According to r²SCAN, K2BO2(OH) [Pnma, no. 62] has an average Bader volume per K atom of 19.7 Å³, an average Bader volume per H atom of 1.4 Å³, an average Bader volume per B atom of 1.9 Å³ and an average Bader volume per O atom of 18.4 Å³.
At the r²SCAN level, GdAuIn [P-62m, no. 189] shows a wavelength of the reflectance dip of 430 nm and a reflectance at the dip of 45 %.
At the r²SCAN level, Ca5CuGa4 [P4/mmm] shows a wavelength of the reflectance dip of 460 nm and a reflectance at the dip of 48 %.
According to r²SCAN, Pr3Ni13B2 [P6/mmm] has a volume per atom of 13.1 Å^3/atom.